| Crystal | System | Method | Remark | Result |
|---|---|---|---|---|
| GaN(0001), with NH2 on three in four of the top Ga atoms and NH3 on the rest, after replacing 8.6 NH2 per nm² by F | 1.05 nm² cell | r2SCAN+rVV10 | from a provisional projection; the polar slab has an unscreened field | mean ICOHP per F-Ga bond, added F with 1 Ga neighbors -6.82 eV; average covalent bond order ICOBI between F and Ga for newly added F bonded to 1 Ga 0.62 |
| initially adsorbate-free β-Ga2O3(010) surface in a rearranged configuration, at an adsorbed HF loading of 0.7/nm² | 1.37 nm² cell | r2SCAN+rVV10 | a rebuilt layer, which a real surface needn't reach; from a provisional projection | mean ICOHP per F-Ga bond, added F with 2 Ga neighbors -4.34 eV; average covalent bond order ICOBI between F and Ga for newly added F bonded to 2 Ga 0.37 |